DFT results

## SnPtS2Se2 in P2/m
r2SCAN+D3(BJ)-ATM results
remark: doubtful: it relaxed to a cell whose proportions differ from the given one's by over 8%
volume: 22.9 Å³/atom